DFT results

Crystal; Symmetry; Case; Functional; Remark; Result
Cl₂KTl; P4/mmm, No. 123; -; PBE; -; volume 33.6 Å³ per atom
ScHgGaO4; R3m; (11-20) surface, 6.7 Å film; PBEsol; -; surface energy 0.69 J/m²
W; -; (110) film, about 13 Å thick, with Ag for the outermost W; PBE; -; calculated band gap 0.00 eV
pyrite-type CuS₂; -; neutral S-site vacancy, 24-atom cell, S-rich; PBE; -; defect formation energy 0.91 eV
MoO₆Sr₂Ti; I4/m, No. 87; Fe-for-Ti substitution, 1 in 4; r²SCAN; doubtful; net spin moment of the cell 0.335 μB
SnSSe; Pmn21; sheet, 2 layers; PBE+D3(BJ); -; electron affinity 5.30 eV
tetragonal CsO₄Re; I4₁/amd, No. 141; (001) facet, 11.0 Å film; PBEsol; -; electron affinity 3.22 eV
ZnCdP2O7; C2; -; PBE; -; energy of formation -1.94 eV per atom
CHf₄N₃; Pm-3m, No. 221; -; r2SCAN+rVV10; -; density of states within about 0.4 eV of the Fermi level 0.252 states/eV per atom
C₂HfTa; P4/mmm, No. 123; -; PBEsol; -; "elastic constant C13 118.6 GPa; elastic constant C33 670.1 GPa; elastic constant C44 189.1 GPa"
Ba₂NbO₆Ti; P4/mmm, No. 123; neutral O-site vacancy (next to 2 Nb), 30-atom cell, from the pure elements; SevenNet-0 (machine-learned potential); -; defect formation energy 5.72 eV
ordered In₀.₅Al₀.₅P₀.₇₅As₀.₂₅; Cm, No. 8; -; PBE; doubtful; "mean electronic relative permittivity 10.05; long-wavelength refractive index (mean over directions) 3.171"
Hf₃S₆Se₂Sn; -; two-dimensional (2D) nanosheet; HSE06; -; ionization potential 6.88 eV
Ge₅Se₂SnTe₄; Cm, No. 8; -; PBEsol; -; "lattice constant a 21.37 Å; lattice constant b 4.129 Å; lattice constant c 7.330 Å; β of the conventional cell 109.2 °"
Sb; -; (0001) film, about 15 Å thick, with Bi for the outermost Sb; AM05; -; work function 3.63 eV
AuNi; R-3m, No. 166; (10-10) facet, 6.5 Å film; PBEsol; -; "density of states within about 0.2 eV of the Fermi level 1.600 states/eV per atom; spin polarisation near the Fermi level -74.45 %; largest spin moment on one atom 0.722 μB"